{"compound": "rhombohedral Sb2Te3", "system": "antimony-site selenium, 1 in 14", "method": "r2SCAN+D3(BJ)", "lattice constant a [Å]": 4.273, "lattice parameter c [Å]": 31.01, "mean dopant–neighbour distance over the 6 closest atoms [Å]": 3.428, "relative variation of the volume per atom [%]": -0.076}
{"compound": "rock-salt TiC", "space_group": "Fm-3m", "system": "Re substituting for Ti, 3.7% Re", "method": "r²SCAN", "lattice constant a [Å]": 4.324, "mean dopant–neighbour distance over the 6 closest atoms [Å]": 2.144, "relative variation of the volume per atom [%]": -0.291}